crystal & system & theory & remark & result \\
\hline
chlorine-terminated Si₀.₅Ge₀.₅ (100) in the 2×1 reconstruction with singly capped dimer atoms & one impact of a neutral 50 eV Ar atom, incident along the normal, on a line that passes 1.58 Å from Cl 1.9 Å above the top and 1.82 Å from Si 2.5 Å below the top, slab at 0 K, depths below the host's highest atom, negative above it & r2SCAN molecular dynamics & one trajectory, not a mean & E_kin of the projectile at 27.4 fs 38.67 eV; E_kin of the projectile at 32.1 fs 40.03 eV; E_kin of the projectile at 61.1 fs 11.41 eV; E_kin of the projectile at 168.6 fs 2.11 eV; E_kin of the projectile at 336.6 fs 0.76 eV; E_kin of the projectile at 543.6 fs 0.19 eV \\
bare (111) face of Cu & one impact of a neutral 50 eV Ar atom, incident at 55° from the normal, on a line that passes 1.03 Å from Cu at the top and 1.82 Å from Cu at the top, slab at 0 K, depths below the host's highest atom, negative above it & r2SCAN molecular dynamics & one trajectory, not a mean & E_kin of the projectile at 26.1 fs 46.48 eV; E_kin of the projectile at 30.6 fs 36.41 eV; E_kin of the projectile at 31.6 fs 33.94 eV; E_kin of the projectile at 45.8 fs 32.78 eV; E_kin of the projectile at 66 fs 35.74 eV; E_kin of the projectile at 80.8 fs 36.18 eV \\
bare a-InGaZnO₄ surface & one impact of a neutral 15 eV Ar atom, incident along the normal, aimed at a point 0.1 Å from the highest In atom, on a line that passes 1.69 Å from O at the top and 0.10 Å from In 1.2 Å below the top, slab at 0 K, depths below the host's highest atom, negative above it & r2SCAN molecular dynamics & one trajectory, not a mean; a learned potential made the glass & E_kin of the projectile at 1.3 fs 15.03 eV; E_kin of the projectile at 8.9 fs 14.97 eV; E_kin of the projectile at 16.6 fs 14.40 eV; E_kin of the projectile at 24.6 fs 11.58 eV; E_kin of the projectile at 34.4 fs 1.88 eV; E_kin of the projectile at 38.1 fs 1.53 eV \\
bare (110) face of W & one impact of a neutral 25 eV Xe atom, incident along the normal, on a line that passes 0.87 Å from W at the top and 0.84 Å from W 2.1 Å below the top, slab at 0 K, depths below the host's highest atom, negative above it & r2SCAN molecular dynamics & one trajectory, not a mean & E_kin of the projectile at 1.3 fs 25.05 eV; E_kin of the projectile at 11.6 fs 25.06 eV; E_kin of the projectile at 22.3 fs 24.99 eV; E_kin of the projectile at 33 fs 24.45 eV; E_kin of the projectile at 44.1 fs 20.56 eV; E_kin of the projectile at 54.8 fs 8.27 eV \\